Calculated properties

Task: estimate the RPBE + defect scattering theory result for a V_Al center in Al1 Cu1 (C2/m, No. 12) (Al(4i) site with dNN = 2.50 Å (to Cu), cell angle β = 125°) (remark: not checked against measurements).
Answer: direction-averaged residual resistivity per atomic percent in the dilute limit 8.44 μΩ cm per at.%

Q: What does r2SCAN give for one oxygen atom captured by a single vacancy in Hf (P6_3/mmc, No. 194) (remark: not checked against measurements; a site further from the vacancy may bind it more)?
A: The log10 of the vacancy concentration per host atom required to trap 50% of the O at 100 °C is -1.9, the log10 of the vacancy concentration per host atom required to trap 50% of the O at 400 °C is -1.4 and the log10 of the vacancy concentration per host atom required to trap 50% of the O at 800 °C is -1.2.

Q: What does r2SCAN ΔSCF on r2SCAN+rVV10 geometries give for a C atom (in C2H3O; bonded to O and C, and to Ru of the surface) of reacted MeCHO (split into C2H3O (on Ru) and H (on Ru)) on bare Ru(0001) (coverage 0.99 per nm²) (remark: not checked against measurements; other products may be lower)?
A: The core-level C 1s binding-energy shift (relative to C bonded to H, O and C in gaseous MeCHO, after adding the adsorbate-free surface's work function) is -3.82 eV, the initial-state part of the C 1s shift (relative to C bonded to H, O and C in gaseous MeCHO, after adding the adsorbate-free surface's work function) is 0.94 eV and the final-state (screening) part of the C 1s shift (relative to C bonded to H, O and C in gaseous MeCHO, after adding the adsorbate-free surface's work function) is -4.76 eV.

Q: What does detailed balance with unit sticking on rev-vdW-DF2 give for c-C(CHCH3)CHCHCHCH/Ir(111) (remark: this method missed its lab check on binding energies)?
A: The log10(k_des/s⁻¹) at 200 °C is -19.0, the log10(k_des/s⁻¹) at 300 °C is -12.3 and the log10(k_des/s⁻¹) at 400 °C is -7.5.

Q: What does HSE06 on r2SCAN geometries give for an O atom (bonded to 1 In, 1 Ga and 1 Zn; 2.49 Å from the defect) at an O vacancy (charge 0; the missing O was bonded to 1 In, 1 Ga and 1 Zn; nearest metals Zn at 1.7 Å, In at 1.7 Å, Ga at 2.8 Å, In at 3.1 Å and Ga at 3.3 Å) in InGaZnO4 in a low-density amorphous state at 5.24 g/cm³ (remark: such values missed their lab check; a learned potential made the glass)?
A: The oxygen-17 quadrupolar coupling C_Q is 3.70 MHz.

Task: estimate the HSE06-D3//r2SCAN+rVV10 result for HfCp2Me2 adsorbed on bare monoclinic WO3(001) (intact molecule, surface coverage 0.92 nm^-2) (remark: not checked against measurements; at best metastable, as a reacted form is lower in r2SCAN+rVV10).
Answer: energy of adsorption, negative when adsorption is favorable -1.32 eV

Q: What does RPBE on rescaled r2SCAN geometries give for a suspended 0.65 nm diameter [10-10]-oriented nanowire of C1 W1 (P-6m2, No. 187) (longitudinal transport at 300 K, one 16-atom W8C8 unit per period) (remark: not checked against measurements; functionals differ widely on its moments; gapped, so only thermal carriers conduct and the value is very unsure)?
A: The G_ball is 0.0220 G₀, the ballistic conductance per unit cross-sectional area is 0.0051 ×10¹⁵ S/m², the ballistic G/A as a fraction of the bulk value is 0.0185 and the relative conductivity σ/σ_bulk (constant-τ approximation, same τ for both) is 0.0055.

Task: estimate the r2SCAN+rVV10 result for the reaction PH3(g) + CH3* → PH2* + CH4(g) (exchange with a surface group; the molecule's H atom bonds to the surface group's C atom, and the rest of the molecule stays on the surface) at a surface Ga atom on otherwise clean GaAs(110) (a neighbouring As bears H, 1.35 nm² cell).
Answer: d(H–C) at the TS (bond formed) 1.41 Å, d(P–H) at the TS (bond cleaved) 1.78 Å, d(Ga–C) at the TS (bond cleaved) 2.18 Å and lower limit of the transition-state imaginary frequency 1209 cm-1

Task: estimate the r2SCAN+rVV10 result for cubic rocksalt (B1) Al0.67Sc0.33N with 8.33% yttrium substitution on the cation sublattice (fully relaxed, single Al28Sc16Y4N48 SQS).
Answer: average volume per cation 19.89 Å3

Q: What does r2SCAN with HSE06 band edges + a hydrogenic model with r2SCAN's band mass give for a Mo_In center in wurtzite InN (Δμ_Mo = -1.07 eV, Δμ_In = 0 eV, relative to the elemental phases) (remark: an unsure finite-size correction; not checked against measurements)?
A: The formation energy at the VBM for charge state +2 is -2.38 eV, the formation energy at the VBM for charge state +1 is -1.72 eV and the formation energy at the VBM for charge state 0 is -1.05 eV.

Task: estimate the r2SCAN result for Sc-doped m-Hf0.5Zr0.5O2 (P21/c), 18.8 cat% Sc, with 4.69% compensating O vacancies (fully relaxed, single Hf13Zr13Sc6O61 SQS) (remark: not checked against measurements).
Answer: shortest pseudocubic lattice parameter 5.148 Å, intermediate axis length of the pseudocubic unit cell 5.158 Å and longest edge of the pseudocubic cell 5.300 Å

Q: What does r2SCAN+rVV10 give for the short-circuited Mo(110)/Pca2_1-Hf0.5Zr0.5O2(001)/Mo(110) heterostructure (8 cation planes thick, ordered alloy, bcc Mo strained to fit the film, abrupt single-domain model, polarization counted from cubic fluorite, with 1/2 O removed for each outermost cation at its top interface, polarized away from the top interface, at the interface that the polarization points toward) (remark: not checked against measurements; the film reconstructed here)?
A: The area-normalised count of contacts from film oxygen to electrode molybdenum is 11.4 per nm², the shortest distance from a film oxygen atom to an electrode molybdenum atom is 2.11 Å, the mean interfacial bond length between film O and electrode Mo is 2.17 Å, the area-normalised count of contacts from film hafnium to electrode molybdenum is 13.9 per nm², the shortest distance from a film hafnium atom to an electrode molybdenum atom is 2.78 Å and the mean interfacial bond length between film Hf and electrode Mo is 3.27 Å.

Task: estimate the B3LYP-D4/C-PCM result for the second transition state in the aqueous cleavage of the Si-O bond of Si(OSi(OH)3)F2-OSi(OH)3 (a cluster model of SiO2) by H3PO4 (3 further explicit waters, etchant at 1 mol/L, associative path; at this point: Si-O breaks and 2 H transfers).
Answer: d(Si–O) for the bond to the leaving group 1.905 Å and modulus of the imaginary frequency ωi 610 cm-1

Q: What does a collision-limit estimate on CCSD(T)//PBE0-D3(BJ) with Lindemann falloff give for the gas-phase reaction cyclo[CH(CH3)CH2CH2CH2CH2] → cyclo[CH2CH2CH2CH2CH] + CH3 (remark: not checked against measurements)?
A: The log₁₀ kub (s⁻¹), upper bound at T = 300 °C and p(N2) = 100 Pa is -13.6.

Q: What does RPBE on r2SCAN geometries give for the Ru vacancy at the antiphase boundary on (112) in RuAl (Pm-3m) (with a shift of 1/2[11-1], after sliding sideways from the ideal structure) (remark: not checked against measurements; may be too low, as whole planes slid)?
A: The ΔE_seg (site adjacent to the fault plane, nearest position, negative = segregation favored) is -0.106 eV.

Task: estimate the ωB97M-V//ωB97X-D3(BJ) result for the gas-phase dissociative ionization e⁻ + GaMe2(O2CH) → GaMe2 + O2CH⁺ (rearranged) + 2 e⁻ (remark: not checked against measurements).
Answer: thermodynamic threshold energy at 0 K 12.56 eV

Task: estimate the HSE06 result for an O vacancy with added NH near the interface of amorphous SiO2 on amorphous InGaZnO4 (3.3 Å into the amorphous InGaZnO4 from interface 1) (remark: one site in one model; a metastable level; the glass itself may hold the carrier; this method missed its lab check).
Answer: defect level (+1/0) above EV of a-InGaZnO4 0.95 eV

Task: estimate the PBE0-D3(BJ)//ωB97X-D3(BJ) result for the gas-phase dissociation GaCl2(NEt2) → GaCl2 + NEt2 (remark: not checked against measurements).
Answer: bond dissociation energy (BDE) at 0 K 2.98 eV

Task: estimate the rev-vdW-DF2 result for the dissociation of adsorbed CH3C(C)CH3 into adsorbed CH3C(C)CH2 and H on W(110).
Answer: C-H bond length in the transition state (breaking bond) 1.44 Å, absolute value of the transition-state imaginary frequency, frozen slab 877 cm-1, q_ads(TS), net Bader charge -1.16 e and zero-point vibrational energy correction to the forward reaction barrier -0.13 eV

Q: What does r2SCAN+rVV10 give for wurtzite ZnO co-doped with Li (25% of cation sites) and Ga (25% of cation sites) (fully relaxed, single Zn24Li12Ga12O48 SQS) (remark: not checked against measurements)?
A: The c-axis longitudinal acoustic velocity with piezoelectric stiffening is 6.26 km/s.

Task: estimate the r2SCAN-D4/SMD//B3LYP-D4 with no outer waters result for the aqueous conversion of [WO2(O2)(OH)]⁻ (roughly trigonal bipyramidal, singlet, ligand bound by 2 O) to [WO(O2)(OH)3]⁻ (pentagonal pyramidal, singlet, ligand bound by 2 O) (balanced by liquid water; ligand, in any protonation state: peroxide) (remark: not checked against measurements).
Answer: ΔG⦵ at 25 °C 23.3 kJ mol⁻¹

Task: estimate the r2SCAN on r2SCAN+rVV10 geometries result for intact adsorbed CF3COOH on surface-hydroxylated m-HfO2(-111) (2.3 OH_t and 2.3 OH_br per nm²) (at a coverage of 0.76/nm²) (remark: at best metastable, as a reacted form is lower; a bond of the surface opens).
Answer: change in vacuum level on adsorption (after minus before) 0.41 eV

Q: What does r2SCAN+rVV10 give for the originally adsorbate-free (111) facet of bixbyite Y2O3 after an uptake of 0.5 HF per nm² (1.94 nm² supercell) (remark: from a provisional projection)?
A: The pre-modification mean ICOHP of the back bonds to Y that survive, at surface O that becomes bonded to 1 added H is -4.43 eV and the bond-averaged ICOHP for intact back bonds from surface O with 1 added H to neighboring Y, after modification is -2.65 eV.

Task: estimate the r2SCAN+rVV10 result for the reaction SiH3(g) + H* → SiH4(g) (abstraction by a radical) at a surface Si atom on H-covered Si(111) (1.15 nm² cell).
Answer: vibrational zero-point contribution to the adsorption energy ΔE_ads in the pre-reaction complex 0.02 eV and zero-point energy correction to the reaction energy (separated reactants to separated products) 0.06 eV